1. monoclinic ordered SnZnSTe0.5Se0.5 (space group Pm): r2SCAN+rVV10 CBM effective mass 0.28 mₑ
2. rhombohedral GaHgAsS (space group R3m): HISS atomic volume 23.7 Å^3/atom
3. monoclinic HgMg5O6 (space group C2/m): r2SCAN directionally averaged hole effective mass (harmonic mean) 1.179 mₑ
4. rhombohedral CuIrMo3Ti3 (space group R3): PET-MAD-S 1.6 (machine-learned potential) G_VRH 82.35 GPa, E_VRH 214.8 GPa, c11 289.4 GPa, c12 126.9 GPa, c13 136.4 GPa, c33 269.6 GPa